Simulation summary

YSc4N5 in C2/m, (100) slab, film 9.3 angstroms in thickness | PBE (remark: doubtful: it includes the strain energy of another functional's geometry) | surface energy: 2.86 J/m²
NbMoN2 in P-6m2, (11-20) slab, film 4.4 angstroms in thickness | PBE | surface energy: 1.78 J/m²
alpha-SnS, (010) slab, film 4.0 angstroms in thickness | revPBE (remark: doubtful: it includes the strain energy of another functional's geometry) | surface energy: 0.14 J/m²
monoclinic ZrO2 in P21/c, (001) surface, 10.6 Å film | PBEsol (remark: doubtful: it includes the strain energy of another functional's geometry) | surface energy: 1.52 J/m² [observed: ZrO2 (monoclinic, P21/c): mean surface energy = 2.9 J/m² (surface enthalpy, hydrated surface, averaged over facets, calorimetry on nanoparticles)]
MgZnTe2 in R3m, (11-20) surface, 8.8 Å film | r²SCAN+D4 (remark: doubtful: it includes the strain energy of another functional's geometry) | surface energy: 0.40 J/m²
rutile GeO2 in P42/mnm, (001) surface, 10.2 Å film | rigid-ion Morse (force field) | surface energy: 2.58 J/m²
W2MoSiGe5 in C2, (001) surface, 20.2 Å film | RPBE (remark: doubtful: it includes the strain energy of another functional's geometry) | surface energy: 0.88 J/m²
HfSiO4 in F-43m, (110) surface, 8.7 Å film | RPBE (remark: doubtful: it includes the strain energy of another functional's geometry) | surface energy: 1.47 J/m²
ordered Hf0.5Zr0.5O2 in I41/a, (110) slab, film 5.4 angstroms in thickness | PBEsol | surface energy: 1.77 J/m²
Bi2O2Se in I4/mmm, (101) slab, film 11.1 angstroms in thickness | r²SCAN+D4 (remark: doubtful: it includes the strain energy of another functional's geometry) | surface energy: 0.63 J/m²
MgHg2STe2 in P3m1, (11-20) surface, 6.7 Å film | PBEsol | surface energy: 0.24 J/m²
ordered Mg0.75Zn0.25O in P3m1, (11-20) slab, film 6.4 angstroms in thickness | LDA | surface energy: 1.50 J/m²
GaAl2PAs2 in Imm2, (010) surface, 6.0 Å film | PET-OMAD-S (machine-learned potential) | surface energy: 0.85 J/m²
SiO2 in I-4, (110) slab, film 6.3 angstroms in thickness | r2SCAN (remark: doubtful: it includes the strain energy of another functional's geometry) | surface energy: 1.80 J/m² [observed: SiO2 (amorphous): mean surface energy = 0.259 J/m² (296 K, surface enthalpy, dried precipitated silica gel, heat of solution calorimetry)]
Nb, (110) slab, film 9.4 angstroms in thickness | PBEsol (remark: doubtful: it includes the strain energy of another functional's geometry) | surface energy: 2.32 J/m² [observed: Nb (Im-3m): mean surface energy = 2.1 J/m² (high temperature, near melting point)]
Rb2Pd3Se4 in Fddd, (010) slab, film 8.3 angstroms in thickness | PBE (remark: doubtful: it includes the strain energy of another functional's geometry) | surface energy: 0.71 J/m²
Fe3Co in Cmmm, (010) slab, film 8.1 angstroms in thickness | PBE | surface energy: 2.38 J/m²
zinc-blende GaN in F-43m, (110) slab, film 9.6 angstroms in thickness | PET-OMat-S (machine-learned potential) | surface energy: 1.74 J/m²
Pd3Cu in I4/mmm, (100) surface, 7.6 Å film | MEAM (force field) | surface energy: 1.65 J/m²
Y2CO in R-3m, (10-10) slab, film 5.0 angstroms in thickness | PBEsol | surface energy: 2.03 J/m²
beta-Si3N4, (0001) slab, film 5.8 angstroms in thickness | non-SCC DFTB (tight binding) | surface energy: 1.60 J/m² [observed: Si3N4 (phase not stated): mean surface energy = 1.8 J/m² (clean powder surface)]
BaCd2P2 in P-3m1, (10-11) surface, 6.9 Å film | r2SCAN | surface energy: 0.42 J/m²
InScO3 in R3c, (11-20) slab, film 5.5 angstroms in thickness | PBE | surface energy: 1.21 J/m²
CoCu3 in Pm-3m, (111) slab, film 8.2 angstroms in thickness | PBEsol | surface energy: 1.82 J/m²
HfTiSi2 in P21/m, (110) surface, 15.1 Å film | PBEsol (remark: doubtful: it includes the strain energy of another functional's geometry) | surface energy: 2.31 J/m²
TaMo in Cmmm, (100) slab, film 11.2 angstroms in thickness | PET-OMat-S (machine-learned potential) | surface energy: 3.04 J/m²
In2AlP3 in I-4m2, (100) slab, film 8.1 angstroms in thickness | LDA (remark: doubtful: it includes the strain energy of another functional's geometry) | surface energy: 0.86 J/m²
wurtzite MgO, (10-10) slab, film 11.4 angstroms in thickness | PBEsol | surface energy: 1.41 J/m² [observed: MgO (Fm-3m): mean surface energy = 1 J/m² (298 K, in vacuum or inert gas)]
LuAgSe2 in P212121, (001) slab, film 6.7 angstroms in thickness | r2SCAN | surface energy: 0.47 J/m²
MnP-type NiSi in Pnma, (100) surface, 7.8 Å film | LDA (remark: doubtful: it includes the strain energy of another functional's geometry) | surface energy: 2.58 J/m²
Ni2GaSb in Pmn21, (100) slab, film 5.5 angstroms in thickness | PBEsol | surface energy: 1.42 J/m²
NbSiAs in P4/nmm, (100) slab, film 8.8 angstroms in thickness | PBE | surface energy: 1.84 J/m²